Computed values

Within transition-state theory on r2SCAN+rVV10, the reaction O-[C4H12NSi]* + HfCp2Me2 → O-Hf(C5H5)2Me* + [C4H12NSi]Me (HfCp2Me2 = bis(cyclopentadienyl)dimethylhafnium) at a full inhibitor layer of bis(dimethylamino)dimethylsilane (bound by SiMe2(NMe2)2 + H* → SiC4H12N* + C2H7N; 1.7 per nm²), less one molecule per cell, on non-crystalline HfO2 with 6.7 surface OH groups per square nanometer (lateral cell area 1.19 nm², under 10 Pa of gas) (remark: not checked against measurements; an unconfirmed saddle; one patch of a glass that a learned potential made; other bonds change too; with estimated vibrations) is found to have a log10 of the net rate per site in s⁻¹, ignoring competing reactions (150 °C) of -22.8, a log10 of the net rate per site in s⁻¹, ignoring competing reactions (250 °C) of -19.0 and a log10 of the net rate per site in s⁻¹, ignoring competing reactions (350 °C) of -16.4.

substitutional F at the O site in a-InGaZnO with In:Ga:Zn = 2:2:1 (where the host O had bonds of 1.83 Å to Ga, 1.99 Å to Zn and 2.18 Å to In) was studied in r²SCAN (remark: a learned potential made the glass; not checked against measurements; one site in one model; in a larger cell the conduction band may take its electrons), where its transition level below conduction band (+1/-1) equals -1.15 eV.